HSE06 on r2SCAN+rVV10 geometries run on B1-MgO/B1-CaO (111) superlattice, 1 and 1 cation planes in turn, stress-free (remark: not checked against measurements) finished: energy relative to 0.5 rock-salt MgO + 0.5 rock-salt CaO = 191.8 meV per formula unit